Calculated properties

CuO3Pt (space group No. 148); MACE-MPA-0 (machine-learned potential); frequency of the lowest Γ-point optical mode (negative values denote imaginary frequencies): 59.09 1/cm
BrGeLaO2 (space group No. 107); PBEsol+D3 (remark: doubtful: it includes the strain energy of another functional's geometry); formation enthalpy: -2.28 eV/atom
CaWO4 (space group I41/a), +2.25% shear strain between [110] and [001]; PBEsol; median energy of optical transitions: 8.035 eV; strain energy per atom: 0.571 meV/atom; τ_shear: 0.628 GPa
In5LiS4Se4 (space group No. 111), -2% uniaxial deformation along [110]; r2SCAN; lattice parameter along the a axis: 5.637 Å; unit cell dimension c: 11.75 Å; mass per unit volume: 4.560 g/cm^3; mean nearest-neighbour distance: 2.497 Å; minimum first-shell distance around Li: 2.444 Å; maximum first-shell bond length around lithium: 2.444 Å
AlO6RuSr2 (space group No. 225); PBEsol (remark: not the ground state); net magnetization: 0.24 μ_B/atom
BaCoNi3O8 (space group No. 166), at the lattice parameters of CaCoNi3O8; PBEsol; speed of sound (shear waves, polycrystal): 2.798 km s⁻¹; Debye characteristic temperature from elastic data: 418.9 K
Cl5La3O4Ti (space group No. 62), -1% (100) biaxial strain; PBEsol; hole effective mass mh* harmonically averaged over directions: 0.874 m₀; strain energy per atom: 1.568 meV/atom; avg. in-plane stress (+ = tension): -1.375 GPa
Co3Cu2Ni (space group No. 99); EAM (force field); atomic volume: 11.3 A^3/atom
AgF6Rb2Ru (space group No. 225); PBEsol; formation enthalpy: -1.96 eV/atom
Hg3Cu7 (space group C2/m), -1.5% uniaxial strain along [001]; r2SCAN; maximum first-shell bond length around mercury: 2.960 Å; mean transverse normal strain: 0.526 %
GeHfO8Zn4 (space group No. 12); r2SCAN; hole effective mass mh* harmonically averaged over directions: 1.917 m₀; median energy of optical transitions: 9.744 eV
Cu2CdIn2Se5 (space group Cm), +1.6% biaxial strain in the (001) plane, other dimensions held; PBEsol; strain energy per atom: 5.032 meV/atom; avg. in-plane stress (+ = tension): 1.956 GPa
Al2Rh (space group No. 139); HSE06; calculated energy band gap: 0.00 eV
CaLaSe2 (space group P4/mmm), +0.75% biaxial strain in the (001) plane; LDA; calculated energy band gap: 0.00 eV
CoMnSnZr (space group No. 216); HISS; atomic volume: 14.9 A^3/atom
GaO (space group No. 92); PBEsol; elastic modulus C33: 200.0 GPa; elastic modulus C44: 41.16 GPa; Poisson's ratio (Voigt–Reuss–Hill average): 0.344
BrH3Yb2 (space group No. 164), at the lattice parameters of Eu2H3Br; PBEsol; mean nearest-neighbour distance: 2.445 Å; average of the 4 shortest interatomic distances from the Yb site: 2.293 Å
KLiMnO2 (space group No. 12), ferromagnetically ordered; PBEsol+SOC; net magnetization: 1.00 μ_B/atom
Ba2CuH6 (space group No. 139); rVV10; calculated energy band gap: 0.00 eV
ordered Zr0.5Ti0.5Co (space group No. 225); EAM (force field); atomic volume: 15.0 A^3/atom
Ga3PtY4 (space group No. 44), P = 1 GPa; r2SCAN; lattice parameter along the a axis: 3.949 Å; lattice parameter b: 4.321 Å; unit cell dimension c: 21.71 Å; mass per unit volume: 6.812 g/cm^3; mean nearest-neighbour distance: 2.827 Å; minimum first-shell distance around Pt: 2.771 Å
ordered InAs0.375Sb0.625 (space group No. 21); OFR2; D(E) averaged from about 0.4 eV below to about 0.4 eV above EF: 0.423 states/eV per atom
Cl6MgTi (space group No. 143); r2SCAN; hole effective mass mh* harmonically averaged over directions: 1.853 m₀; energy difference ΔE with respect to the R-3 ordered configuration: 23.16 meV/atom
CO3Pb (space group No. 59), P = 8 GPa; rev-vdW-DF2 (remark: doubtful); hole effective mass mh* harmonically averaged over directions: 2.462 m₀
Th4N2Sb2SO (space group C222); r2SCAN; energy at which optical absorption first reaches 10 per micrometre: 1.244 eV; optical reflectance for 589 nm light: 37.97 %; index of refraction n for 589 nm light: 3.885; absorption index k at 589 nm: 1.091; index of refraction n for 193 nm light: 1.644; absorption index k at 193 nm: 1.750
Sc4CoCu3 (space group P4/mmm); PBEsol+SOC; net magnetization: 0.05 μ_B/atom
Co5Cu (space group No. 10); MEAM (force field); Voigt–Reuss–Hill shear modulus: 82.47 GPa; VRH-averaged elastic modulus E: 216.9 GPa; Poisson's ratio (Voigt–Reuss–Hill average): 0.315; longitudinal sound speed in the polycrystalline material: 5.896 km s⁻¹; speed of sound (shear waves, polycrystal): 3.062 km s⁻¹; Debye characteristic temperature from elastic data: 455.1 K
Ba2BiO6Ta (space group No. 148), under +2.4% shear between [1-100] and [0001]; HSE06; effective mass of electrons: 0.48 m₀
elpasolite Cs2F6GaK; PBEsol; atomic volume: 18.1 A^3/atom
CaCu (space group No. 221); PET-OMAD-S (machine-learned potential); bulk modulus B: 42 GPa
CaCrS2 (space group No. 129); PET-OMat-S (machine-learned potential); frequency of the lowest Γ-point optical mode (negative values denote imaginary frequencies): 25.83 1/cm
MoRb4S4 (space group No. 215); r2SCAN; largest atomic spin magnetic moment: 1.475 Bohr magnetons